Simulation summary

bare W(110) versus amorphous Si3N4 with 4.3 NH2 and 4.3 NH per nm², initial uptake of HfCl4 after the inhibitor hexafluoroacetylacetone (enol) (100 Pa; a full layer wherever it stays), precursor at 10 Pa by transition-state theory on optB88-vdW//r2SCAN+rVV10 (no better than guessing on published processes) (remark: r2SCAN+rVV10 missed its lab check on sticking probabilities; first steps on ideal surfaces, not a film's selectivity; one patch of a glass that a learned potential made; the limits are for a further step that takes 1 s or no time; the slab has a lower form; this approach missed its lab check on selectivity; uptake on W(110) is rough) => lower limit of log10 of the uptake-rate ratio W(110)/Si3N4 at 150 °C 11.0, lower limit of log10 of the uptake-rate ratio W(110)/Si3N4 at 250 °C 6.5, lower limit of log10 of the uptake-rate ratio W(110)/Si3N4 at 350 °C 3.5, upper end of the range of log10(rate on W(110) / rate on Si3N4) for uptake at 150 °C 15.3, upper end of the range of log10(rate on W(110) / rate on Si3N4) for uptake at 250 °C 13.5, upper end of the range of log10(rate on W(110) / rate on Si3N4) for uptake at 350 °C 12.2